According to vdW-DF-C09, a (100)-oriented surface of BaNi2P2 (space group I4/mmm) (film thickness 5.9 Å) has a WF of 3.00 eV.
At the revPBE+D3(BJ) level, a (110)-oriented surface of Mg4ZnO5 (space group I4/mmm) (film thickness 6.3 Å) shows an ionization energy of 4.60 eV.
According to DFT-PBE, MgCdTe2 (space group R3m) has a lattice constant a of 4.636 Å, a unit cell dimension c of 22.63 Å, a calculated density of 4.635 g/cc, a nearest-neighbor distance averaged over all atoms of 2.827 Å and a minimum nearest-neighbour distance of 2.818 Å.
At the DFT-PBEsol level, a neutral niobium antisite on the silicon site (Nb_Si) (site 1 of 2) in ScSi2NbO8 (space group I-4m2) (36 atoms/cell) shows a total magnetization of the cell of 0.999 Bohr magnetons and a largest atomic spin magnetic moment of 0.242 Bohr magnetons.
At the PBE+D3(BJ) level, AsSbSTe2 (space group R3m) shows a volume of 26.5 A^3/atom.
At the rVV10 level, MnCrAl2O4Cl4 (space group Fmm2) shows a heat of formation of -2.09 eV per atom.
According to DFT-PBE, a (100)-oriented surface of NaLaCd4P4 (space group P2/m) (film thickness 21.0 Å) has an ionization energy of 4.26 eV.
At the HSE06@PBE level, a (110)-oriented surface of aluminum orthotantalate (space group C2/m) (film thickness 10.9 Å) shows a calculated smallest direct gap of 5.763 eV.
At the DFT-PBEsol level, a neutral Te interstitial in SnGe2SeTe2 (space group P3m1) (24-atom cell) shows a maximum atomic displacement in the host lattice of 2.057 Å.
At the DFT-r2SCAN level, NaLaOSe (space group R3m) shows a conduction-band effective mass of 0.51 m_0.
According to BLYP, a neutral O interstitial in AlNbO4 (space group I-4m2) (30-atom cell, from the pure elements) (remark: doubtful: it includes the strain energy of another functional's geometry) has a ΔE_f of 1.80 eV.
At the DFT-PBEsol level, a (010)-oriented surface of TlSbSn2O6 (space group Amm2) (film thickness 5.8 Å) shows an electron affinity of 3.00 eV.
According to DFT-PBE, Pb2ZrTiO6 (space group Amm2) has a calculated band gap E_g of 2.25 eV.
According to DFT-PBE, a (11-20)-oriented surface of silver hydrogen difluoride (space group R-3m) (film thickness 9.3 Å) (remark: doubtful: it includes the strain energy of another functional's geometry) has a surface energy γ of 0.15 J/m^2.
According to DFT-PBEsol, a (11-20)-oriented surface of BeCdSSe (space group R3m) (film thickness 5.8 Å) has an electron affinity of 3.80 eV.
At the PET-OMat-S (machine-learned potential) level, Ge5SnSiC5 (space group Pm) shows a volume of 14.4 A^3/atom.